{"formula": "Hf-Au-In compound HfAu6In", "sg": "C2/m", "case": "neutral Au vacancy defect (next to 8 Au, 1 Hf and 3 In), periodic cell with 32 atoms", "xc": "HSE12", "density of states within about 0.4 eV of the Fermi level [states/eV per atom]": 0.197}
{"formula": "lanthanum rhodium zinc phosphide La2Rh3ZnP4", "sg": "P-4m2", "xc": "PBEsol", "density of states within about 0.4 eV of the Fermi level [states/eV per atom]": 0.372}